Calculated properties

Q: What does r2SCAN give for Mn2CoInN [P4/mmm] (+2% biaxial strain in the (001) plane)?
A: The density of states N(E) averaged over approximately E_F ± 0.2 eV is 0.631 states/eV per atom, the electron spin polarization in an energy window around E_F is -65.28 % and the largest local spin magnetic moment μ_spin is 3.063 Bohr magnetons.

Q: What does r2SCAN give for Au1 In1 Sb1 [No. 216] (on the lattice of InNiSb)?
A: The average nearest-neighbor distance is 2.695 Å and the avg. NN distance at the Au site (8 neighbors) is 2.695 Å.

Q: What does HSE06 give for Al4 Cu2 Rh1 [No. 65]?
A: The cell volume per atom is 14.4 Å3/atom.

Q: What does B3LYP give for ordered In0.625Ga0.375P0.5As0.5 [No. 8] (+0.5% biaxial strain in the (010) plane)?
A: The computed direct gap E_g,dir is 1.209 eV.

Task: estimate the r2SCAN+D3(BJ) result for HfSnO4 [P-3m1].
Answer: cell volume per atom 13.5 Å3/atom

Q: What does PBEsol give for Au4 Hf1 Zn1 [No. 216]?
A: The min. optical phonon freq. at Γ (imag. as negative) is -70.62 cm-1.

Task: estimate the PBEsol result for Cr7 Ni1 [No. 229] (remark: doubtful).
Answer: net magnetization 0.26 Bohr magnetons per atom

Experiment gives Cu1 In1 Te2 (I-42d) a formation enthalpy of -107.1 kJ/mol.
Task: estimate the PET-OMAD-S+D3(BJ) (machine-learned potential) result for Cu1 In1 Te2 [No. 122].
Answer: heat of formation -0.12 eV per atom